Calculated properties

When a niobium substitutional on tungsten in 2H-WSe2 (2H polytype, at the measured lattice, charge -1, atom: W with 6 Se at 2.52 to 2.53 Å, 3.3 Å from the defect) is calculated with HSE06 ΔSCF on r2SCAN geometries (remark: such values missed their lab check, which had only other elements), the W 4f core-level shift relative to the perfect crystal is -0.46 eV.